Relaxed structures from a DFT study of S on Ge's site at the 90° Shockley partial in Ge (Fd-3m)

They can include metastable forms and reference structures, such as a clean host or a free molecule. Learned potentials proposed many of the starting structures, and made any amorphous part.

The defect in the dipole's cell (Ge575S), relaxed in r2SCAN:
576
Lattice="19.6782 -19.7375 0.0104 21.9969 19.7375 -0.0297 0 0 16.0607" pbc="T T T"
Ge 20.506 -16.855 0.016
Ge 22.787 -16.019 0.014
Ge 15.735 -13.565 0.015
Ge 22.694 -13.562 0.011
Ge 18.052 -12.737 0.016
Ge 24.972 -12.698 0.01
Ge 11.009 -10.293 0.014
Ge 18.019 -10.27 0.012
Ge 24.943 -10.256 0.008
Ge 20.341 -9.452 0.01
Ge 20.369 -6.99 0.009
Ge 27.263 -7.007 0.012
Ge 15.729 -6.155 0.003
Ge 22.692 -6.166 0.011
Ge 29.569 -6.212 0.05
Ge 8.611 -6.142 0.004
Ge 15.832 -3.686 0.003
Ge 22.814 -3.708 -0.006
Ge 3.824 -2.876 0.015
Ge 18.206 -2.877 0.001
Ge 18.522 -0.425 0.007
Ge 1.127 0.415 0.03
Ge 35.527 2.82 0.007
Ge 7.672 2.917 -0.007
Ge 21.152 2.872 -0.003
Ge 14.359 3.02 0.013
Ge 30.628 3.584 0.04
Ge 23.498 3.704 -0.004
Ge 37.829 3.707 -0.001
Ge 16.662 3.763 0
Ge 30.655 6.089 0.01
Ge 16.724 6.198 0.005
Ge 23.611 6.165 -0.006
Ge 33.001 6.938 -0.009
Ge 19.029 7.005 -0.005
Ge 25.952 6.976 -0.004
Ge 25.983 9.446 -0.007
Ge 12.165 9.452 -0.004
Ge 19.05 9.453 0
Ge 14.464 10.245 0.028
Ge 21.352 10.282 -0.01
Ge 28.315 10.262 0.005
Ge 21.316 12.739 -0.012
Ge 28.289 12.741 -0.011
Ge 16.729 13.506 -0.012
Ge 23.619 13.567 -0.017
Ge 23.517 16.027 -0.019
Ge 18.883 16.837 -0.02
Ge 29.642 -3.771 0.054
Ge 3.493 -0.413 0.078
Ge 7.947 0.45 0.067
Ge 14.448 12.675 0.077
Ge 31.934 -2.98 0.181
Ge 13.926 0.643 0.27
Ge 32.489 -0.637 0.694
Ge 11.604 0.648 1.298
Ge 34.798 -0.63 1.73
Ge 11.043 3 1.837
Ge 12.195 -6.081 1.943
Ge 12.231 -3.577 1.867
Ge 24.337 0.408 1.939
Ge 8.716 7.061 1.939
Ge 17.049 -16.854 2.025
Ge 19.342 -16.015 2.025
Ge 19.234 -13.557 2.021
Ge 26.123 -13.53 2.001
Ge 14.507 -12.791 2.022
Ge 21.536 -12.733 2.017
Ge 14.502 -10.295 2.011
Ge 21.5 -10.276 2.014
Ge 28.377 -10.255 1.99
Ge 16.84 -9.461 2.022
Ge 30.691 -9.504 2.011
Ge 9.838 -9.436 2.024
Ge 23.803 -9.442 2.017
Ge 30.69 -7.088 2.034
Ge 16.873 -6.981 2.021
Ge 23.828 -6.991 2.016
Ge 9.842 -6.927 2.007
Ge 19.218 -6.168 2.018
Ge 26.137 -6.171 2.014
Ge 5.027 -3.687 2.029
Ge 19.333 -3.701 2.016
Ge 26.236 -3.719 2.007
Ge 35.223 -3.018 2.016
Ge 21.685 -2.874 2.004
Ge 28.541 -2.906 2.045
Ge 7.349 -2.826 2.039
Ge 14.672 -2.813 1.988
Ge 21.967 -0.419 1.987
Ge 28.81 -0.448 1.961
Ge 17.492 0.424 2.038
Ge 39.367 0.42 1.988
Ge 4.264 2.885 2.014
Ge 17.721 2.88 2.012
Ge 24.66 2.86 1.988
Ge 34.176 3.534 2.005
Ge 27.053 3.642 1.983
Ge 20.041 3.707 2.008
Ge 6.509 3.766 1.979
Ge 13.272 3.897 1.995
Ge 27.131 6.125 1.989
Ge 34.163 6.057 1.994
Ge 20.149 6.163 2.003
Ge 13.302 6.301 2.013
Ge 29.492 6.92 2.035
Ge 15.612 7.03 2.014
Ge 22.467 6.997 2.002
Ge 29.508 9.426 2.009
Ge 15.617 9.456 2.03
Ge 22.501 9.458 2.001
Ge 17.907 10.279 2.008
Ge 24.82 10.284 1.997
Ge 17.871 12.723 2.009
Ge 24.795 12.75 1.993
Ge 20.156 13.556 1.999
Ge 27.115 13.582 1.997
Ge 20.044 16.006 1.988
Ge 22.324 16.848 1.988
Ge 22.015 19.309 2.001
Ge 32.974 -6.286 2.113
Ge 15.178 -0.384 2.081
Ge 4.668 0.435 2.085
Ge 31.718 2.766 2.116
Ge 32.964 -3.865 2.183
Ge 7.082 -0.355 2.192
Ge 31.1 0.36 2.421
Ge 11.746 -0.358 3.602
Ge 35.764 0.356 3.832
Ge 11.129 -2.763 3.905
Ge 38.175 -0.439 3.938
Ge 27.658 0.387 3.937
Ge 9.888 3.851 3.86
Ge 9.874 6.273 3.922
Ge 20.513 -16.851 4.032
Ge 22.792 -16.011 4.032
Ge 15.728 -13.582 4.024
Ge 22.689 -13.561 4.025
Ge 18.048 -12.749 4.026
Ge 24.976 -12.731 4.019
Ge 11.006 -10.303 4.026
Ge 18.019 -10.283 4.023
Ge 24.936 -10.288 4.019
Ge 20.341 -9.461 4.022
Ge 27.228 -9.47 4.002
Ge 13.334 -9.428 4.011
Ge 20.372 -6.999 4.02
Ge 27.232 -7.043 4.017
Ge 13.349 -6.924 3.983
Ge 29.54 -6.309 4.027
Ge 22.691 -6.166 4.021
Ge 8.681 -6.054 4.025
Ge 15.71 -6.129 4.027
Ge 29.572 -3.906 4.026
Ge 36.337 -3.774 4.048
Ge 22.798 -3.71 4.013
Ge 15.786 -3.648 4.029
Ge 8.669 -3.533 4.016
Ge 3.791 -2.886 4.027
Ge 18.184 -2.864 4.026
Ge 25.118 -2.882 4.009
Ge 3.473 -0.422 4.033
Ge 25.348 -0.427 3.985
Ge 1.147 0.425 4.01
Ge 20.873 0.416 4.031
Ge 28.163 2.816 4.03
Ge 35.492 2.827 3.984
Ge 14.297 2.912 3.979
Ge 21.168 2.87 4.008
Ge 7.622 3.014 4.013
Ge 16.609 3.712 4.015
Ge 23.516 3.699 3.998
Ge 37.814 3.687 3.993
Ge 16.703 6.163 4.019
Ge 23.625 6.166 4
Ge 32.999 6.926 4.012
Ge 19.011 6.985 4.01
Ge 25.969 6.982 3.994
Ge 12.16 7.068 4.017
Ge 19.04 9.436 4.01
Ge 12.156 9.486 4.029
Ge 26.004 9.463 3.995
Ge 14.468 10.239 4.044
Ge 21.341 10.272 4.01
Ge 28.341 10.295 4.009
Ge 21.308 12.729 4.007
Ge 28.339 12.792 3.997
Ge 16.722 13.522 4.027
Ge 23.609 13.555 4.001
Ge 23.493 16.012 3.997
Ge 18.901 16.848 4
Ge 18.503 -0.413 4.083
Ge 14.036 0.45 4.06
Ge 30.646 6.081 4.077
Ge 14.455 12.659 4.083
Ge 31.796 -3.003 4.192
Ge 30.607 3.577 4.151
Ge 8.05 0.625 4.296
Ge 31.241 -0.649 4.723
Ge 10.361 0.638 5.336
Ge 28.921 -0.638 5.746
Ge 39.349 0.412 5.943
Ge 10.924 2.979 5.867
Ge 17.019 -16.863 6.036
Ge 19.322 -16.028 6.038
Ge 19.222 -13.568 6.038
Ge 26.122 -13.513 6.04
Ge 14.554 -12.74 6.032
Ge 21.527 -12.743 6.035
Ge 14.527 -10.262 6.015
Ge 21.488 -10.287 6.033
Ge 28.384 -10.263 6.002
Ge 23.791 -9.46 6.025
Ge 30.683 -9.464 6.043
Ge 9.838 -9.441 6.035
Ge 16.859 -9.446 6.028
Ge 16.888 -6.977 6.023
Ge 23.809 -7.013 6.028
Ge 9.844 -6.935 6.028
Ge 19.23 -6.167 6.026
Ge 26.113 -6.205 6.019
Ge 12.192 -6.088 6.007
Ge 26.177 -3.769 6.023
Ge 5.012 -3.71 6.021
Ge 19.34 -3.706 6.021
Ge 12.22 -3.586 5.978
Ge 28.472 -3.012 5.996
Ge 21.687 -2.872 6.024
Ge 35.171 -2.919 6.031
Ge 7.314 -2.823 6.013
Ge 34.897 -0.453 5.954
Ge 21.985 -0.422 6.032
Ge 24.317 0.426 6.012
Ge 4.27 2.898 6.027
Ge 17.707 2.871 6.024
Ge 24.637 2.878 6.017
Ge 13.233 3.745 5.997
Ge 20.038 3.697 6.013
Ge 27.006 3.692 6.015
Ge 34.319 3.668 6.029
Ge 6.52 3.791 6.041
Ge 34.232 6.145 6.016
Ge 13.267 6.191 6.011
Ge 20.146 6.158 6.015
Ge 27.114 6.161 6.013
Ge 8.731 7.043 5.957
Ge 15.576 6.985 6.028
Ge 22.47 6.983 6.01
Ge 15.597 9.424 6.046
Ge 22.502 9.446 6.011
Ge 29.5 9.453 6.024
Ge 17.897 10.247 6.021
Ge 24.823 10.266 6.007
Ge 17.872 12.689 6.018
Ge 24.791 12.733 6.004
Ge 20.149 13.557 6.013
Ge 27.108 13.562 6.004
Ge 20.046 16.014 6.017
Ge 22.329 16.853 6.01
Ge 22.036 19.32 5.981
Ge 30.683 -7.045 6.053
Ge 32.98 -6.27 6.092
Ge 32.958 -3.85 6.142
Ge 14.633 -2.815 6.064
Ge 6.802 -0.385 6.125
Ge 4.5 0.432 6.064
Ge 17.322 0.428 6.092
Ge 31.996 2.806 6.138
Ge 29.468 6.965 6.051
Ge 14.895 -0.347 6.197
Ge 32.622 0.396 6.431
Ge 10.226 -0.39 7.613
Ge 27.938 0.355 7.837
Ge 10.848 -2.802 7.91
Ge 36.041 0.383 7.928
Ge 9.89 3.84 7.908
Ge 20.506 -16.855 8.046
Ge 22.787 -16.018 8.044
Ge 15.735 -13.565 8.046
Ge 22.694 -13.561 8.041
Ge 18.052 -12.736 8.047
Ge 24.973 -12.696 8.039
Ge 11.011 -10.29 8.045
Ge 18.019 -10.27 8.042
Ge 24.943 -10.254 8.034
Ge 20.341 -9.452 8.041
Ge 13.347 -9.449 8.026
Ge 27.245 -9.44 8.009
Ge 13.377 -6.962 7.999
Ge 20.37 -6.991 8.04
Ge 27.264 -7.002 8.02
Ge 15.731 -6.155 8.033
Ge 22.693 -6.165 8.037
Ge 29.564 -6.188 8.045
Ge 8.613 -6.143 8.034
Ge 36.299 -3.795 8.026
Ge 8.525 -3.666 8.022
Ge 15.834 -3.686 8.031
Ge 22.802 -3.707 8.034
Ge 29.616 -3.746 8.034
Ge 3.826 -2.876 8.046
Ge 18.207 -2.878 8.031
Ge 25.136 -2.865 8.024
Ge 18.523 -0.426 8.037
Ge 25.52 -0.427 7.958
Ge 38.343 -0.434 7.989
Ge 20.855 0.42 8.016
Ge 28.219 2.826 7.979
Ge 35.528 2.821 8.037
Ge 7.673 2.918 8.023
Ge 21.153 2.871 8.025
Ge 14.36 3.019 8.043
Ge 23.499 3.704 8.025
Ge 37.829 3.707 8.031
Ge 16.663 3.762 8.03
Ge 30.657 6.094 8.043
Ge 16.725 6.198 8.034
Ge 23.613 6.165 8.023
Ge 9.866 6.263 7.966
Ge 33.003 6.942 8.021
Ge 12.161 7.044 8.016
Ge 19.03 7.004 8.025
Ge 25.954 6.976 8.025
Ge 25.985 9.445 8.021
Ge 12.155 9.47 8.028
Ge 19.051 9.452 8.029
Ge 21.353 10.281 8.02
Ge 28.317 10.262 8.035
Ge 21.317 12.738 8.018
Ge 28.29 12.74 8.019
Ge 16.724 13.509 8.018
Ge 23.62 13.565 8.014
Ge 23.519 16.026 8.014
Ge 18.877 16.836 8.025
Ge 3.493 -0.413 8.109
Ge 1.127 0.416 8.061
Ge 7.949 0.451 8.097
Ge 30.63 3.592 8.072
Ge 14.461 10.247 8.055
Ge 14.443 12.678 8.081
Ge 31.916 -2.974 8.173
Ge 13.927 0.641 8.301
Ge 32.491 -0.638 8.703
Ge 11.605 0.647 9.329
Ge 34.791 -0.623 9.758
Ge 12.233 -3.577 9.898
Ge 11.044 3 9.867
Ge 26.124 -13.526 10.031
Ge 21.538 -12.731 10.047
Ge 14.503 -10.294 10.041
Ge 21.501 -10.275 10.044
Ge 28.374 -10.25 10.013
Ge 23.805 -9.441 10.045
Ge 23.826 -6.991 10.045
Ge 30.69 -7.049 10.037
Ge 9.844 -6.926 10.038
Ge 19.218 -6.169 10.048
Ge 26.14 -6.173 10.025
Ge 12.197 -6.081 9.973
Ge 19.327 -3.703 10.048
Ge 26.223 -3.724 10.04
Ge 21.674 -2.873 10.038
Ge 28.506 -2.85 9.991
Ge 14.676 -2.815 10.017
Ge 21.965 -0.42 10.017
Ge 28.816 -0.401 9.988
Ge 24.334 0.413 9.963
Ge 39.369 0.421 10.02
Ge 4.266 2.888 10.044
Ge 17.722 2.88 10.042
Ge 24.66 2.864 10.018
Ge 34.182 3.539 10.035
Ge 20.043 3.705 10.037
Ge 27.053 3.65 10.012
Ge 6.51 3.769 10.01
Ge 13.273 3.897 10.025
Ge 27.132 6.131 10.02
Ge 34.164 6.06 10.024
Ge 20.15 6.162 10.033
Ge 13.301 6.302 10.041
Ge 15.611 7.03 10.043
Ge 22.469 6.995 10.031
Ge 8.716 7.065 9.969
Ge 29.51 9.428 10.04
Ge 22.502 9.457 10.03
Ge 17.908 10.278 10.037
Ge 24.823 10.281 10.027
Ge 17.87 12.721 10.035
Ge 24.796 12.748 10.024
Ge 20.155 13.556 10.028
Ge 27.116 13.582 10.027
Ge 20.048 16.006 10.022
Ge 22.326 16.849 10.02
Ge 22.017 19.31 10.032
Ge 17.05 -16.853 10.055
Ge 19.343 -16.013 10.055
Ge 19.235 -13.556 10.051
Ge 14.508 -12.79 10.053
Ge 16.84 -9.461 10.052
Ge 30.678 -9.481 10.052
Ge 9.84 -9.434 10.054
Ge 16.873 -6.981 10.052
Ge 32.986 -6.301 10.135
Ge 5.03 -3.687 10.059
Ge 35.186 -3.014 10.063
Ge 7.352 -2.826 10.069
Ge 15.18 -0.385 10.111
Ge 4.669 0.436 10.114
Ge 17.493 0.424 10.067
Ge 31.725 2.775 10.148
Ge 29.493 6.924 10.066
Ge 15.617 9.457 10.056
Ge 32.913 -3.886 10.18
Ge 7.083 -0.355 10.222
Ge 31.115 0.364 10.434
Ge 11.744 -0.358 11.633
Ge 11.129 -2.764 11.935
Ge 35.763 0.359 11.859
Ge 9.888 3.852 11.889
Ge 24.944 -10.272 12.049
Ge 27.248 -9.456 12.033
Ge 13.335 -9.428 12.041
Ge 20.371 -7 12.05
Ge 27.221 -7.014 12.048
Ge 13.35 -6.923 12.014
Ge 22.793 -3.711 12.042
Ge 8.669 -3.533 12.047
Ge 25.114 -2.878 12.034
Ge 25.337 -0.422 12.013
Ge 38.175 -0.437 11.967
Ge 1.149 0.428 12.04
Ge 27.644 0.397 11.96
Ge 35.495 2.83 12.014
Ge 14.297 2.909 12.008
Ge 21.168 2.871 12.039
Ge 7.622 3.016 12.043
Ge 16.609 3.711 12.045
Ge 23.515 3.7 12.028
Ge 37.817 3.688 12.024
Ge 16.703 6.163 12.048
Ge 23.625 6.166 12.032
Ge 9.873 6.274 11.952
Ge 33 6.926 12.043
Ge 19.012 6.983 12.039
Ge 25.969 6.981 12.026
Ge 12.159 7.069 12.045
Ge 19.041 9.434 12.039
Ge 26.004 9.461 12.028
Ge 21.342 10.271 12.039
Ge 28.341 10.296 12.039
Ge 21.308 12.728 12.036
Ge 28.338 12.792 12.029
Ge 23.609 13.555 12.031
Ge 23.498 16.012 12.026
Ge 18.895 16.849 12.027
Ge 20.516 -16.847 12.062
Ge 22.796 -16.006 12.062
Ge 15.729 -13.581 12.054
Ge 22.694 -13.554 12.055
Ge 18.049 -12.749 12.057
Ge 24.983 -12.72 12.05
Ge 11.007 -10.302 12.057
Ge 18.02 -10.282 12.053
Ge 20.342 -9.461 12.052
Ge 29.569 -6.367 12.1
Ge 22.691 -6.167 12.05
Ge 8.681 -6.055 12.056
Ge 15.711 -6.129 12.057
S 29.579 -3.943 12.132
Ge 36.328 -3.778 12.074
Ge 15.787 -3.648 12.062
Ge 3.795 -2.885 12.057
Ge 18.183 -2.864 12.058
Ge 3.475 -0.421 12.063
Ge 18.502 -0.412 12.113
Ge 14.036 0.448 12.089
Ge 20.872 0.417 12.061
Ge 28.164 2.825 12.06
Ge 30.647 6.083 12.108
Ge 12.156 9.488 12.055
Ge 14.471 10.234 12.074
Ge 14.462 12.654 12.111
Ge 16.727 13.519 12.056
Ge 31.801 -3.009 12.244
Ge 30.609 3.577 12.183
Ge 8.05 0.626 12.326
Ge 31.216 -0.644 12.745
Ge 10.36 0.638 13.366
Ge 28.916 -0.632 13.754
Ge 10.923 2.979 13.897
Ge 14.525 -10.265 14.046
Ge 28.383 -10.263 14.038
Ge 12.191 -6.088 14.038
Ge 26.182 -3.794 14.027
Ge 12.218 -3.586 14.01
Ge 35.158 -2.917 14.048
Ge 7.314 -2.823 14.044
Ge 34.897 -0.452 13.981
Ge 24.314 0.427 14.047
Ge 39.35 0.413 13.972
Ge 24.635 2.879 14.049
Ge 13.233 3.742 14.025
Ge 20.038 3.698 14.044
Ge 27.007 3.69 14.048
Ge 34.228 6.139 14.047
Ge 13.269 6.187 14.036
Ge 20.146 6.159 14.046
Ge 27.113 6.159 14.046
Ge 8.732 7.042 13.987
Ge 22.469 6.984 14.041
Ge 22.501 9.447 14.042
Ge 17.899 10.245 14.05
Ge 24.823 10.267 14.039
Ge 17.874 12.686 14.048
Ge 24.79 12.733 14.035
Ge 20.151 13.557 14.042
Ge 27.107 13.563 14.035
Ge 20.05 16.014 14.039
Ge 22.332 16.855 14.034
Ge 22.037 19.321 14.009
Ge 17.021 -16.862 14.066
Ge 19.324 -16.027 14.069
Ge 19.224 -13.567 14.068
Ge 26.122 -13.512 14.071
Ge 14.552 -12.744 14.062
Ge 21.529 -12.743 14.066
Ge 21.49 -10.288 14.063
Ge 23.793 -9.462 14.058
Ge 30.684 -9.479 14.072
Ge 9.838 -9.441 14.066
Ge 16.858 -9.447 14.059
Ge 30.71 -7.055 14.134
Ge 16.887 -6.977 14.054
Ge 23.801 -7.017 14.061
Ge 9.843 -6.936 14.059
Ge 33.005 -6.288 14.133
Ge 19.229 -6.167 14.057
Ge 26.111 -6.224 14.068
Ge 5.012 -3.709 14.052
Ge 19.34 -3.706 14.053
Ge 28.481 -3.001 14.109
Ge 21.687 -2.873 14.054
Ge 14.631 -2.814 14.097
Ge 21.981 -0.421 14.062
Ge 4.5 0.432 14.095
Ge 17.322 0.428 14.123
Ge 4.271 2.899 14.058
Ge 17.707 2.872 14.054
Ge 34.317 3.66 14.059
Ge 6.521 3.791 14.071
Ge 15.577 6.985 14.058
Ge 29.467 6.964 14.082
Ge 15.6 9.423 14.078
Ge 29.499 9.453 14.055
Ge 32.944 -3.871 14.209
Ge 6.803 -0.385 14.155
Ge 14.895 -0.346 14.228
Ge 31.993 2.792 14.165
Ge 32.62 0.375 14.47
Ge 10.225 -0.39 15.644
Ge 10.845 -2.801 15.942
Ge 27.938 0.336 15.884
Ge 9.889 3.839 15.938
Ge 27.246 -9.445 16.048
Ge 13.376 -6.963 16.03
Ge 36.309 -3.798 16.04
Ge 25.157 -2.876 16.049
Ge 25.515 -0.435 15.987
Ge 38.342 -0.433 16.015
Ge 20.854 0.421 16.048
Ge 36.039 0.382 15.959
Ge 28.218 2.814 16.006
Ge 9.866 6.261 15.997
Ge 12.165 7.032 16.04
Ge 13.345 -9.451 16.056
Ge 8.522 -3.666 16.053
